First-principles data

A Be(Ga)-Mn(Ga) pair in alpha-GaN (charge +1, Cs symmetry, local vibrational mode: the 3rd highest of 3 found about its light atoms, in a phonon gap) was studied in r2SCAN (remark: its lab check passed, but had no case like this), where its vibrational frequency in the harmonic approximation equals 435 1/cm and its harmonic frequency with ¹⁵N substituted for a nearby ¹⁴N atom equals 429 1/cm.
A F(O)-V(O) pair in cubic Y2O3 (charge 0, spin 1/2, about C1 symmetry, nucleus: Y with 5 O at 2.21 to 2.36 Å, 3.88 Å from the atom with the most spin) was studied in HSE06, where its Voronoi spin population of the atom equals 0.041 electrons, its PAW-sphere s spin population of the atom equals -0.002 electrons, its l = 1 component of the spin population in the atom's PAW sphere equals 0.009 electrons, its atomic d spin population ρd (PAW sphere) equals 0.008 electrons and its f-electron spin density integrated over the atomic PAW sphere equals 0.002 electrons.
Within ωB97M-V//ωB97X-D3(BJ), the post-reaction adduct of the vapor-phase protonolysis Sc(N(CH3)2)3 + N2H4 → Sc(N(CH3)2)2(NH2NH) + HN(CH3)2 (singlet) (remark: not checked against measurements) is found to have a relative enthalpy at 298 K (vs. separated reactants) of -162.1 kJ mol⁻¹.
A C atom (bonded to H, 2 C and Al; one of 3 alike) of intact adsorbed Al(iPr)3 on α-cristobalite SiO2(101) slab with single (Q3) silanols at a coverage of 4.9 nm⁻² (coverage 0.61 per nm²) was studied in r²SCAN on r²SCAN+rVV10 geometries, where its ground-state partial charge on C from Bader analysis equals -0.56 e, its QTAIM charge of C in the presence of the core hole, including the hole's charge equals -1.24 e, its ΔN_Bader of the adsorbate (core-hole state minus ground state, overestimates charge transfer) equals 0.06 and its max–min spread in initial-state C 1s chemical shifts among like atoms equals 0.41 eV.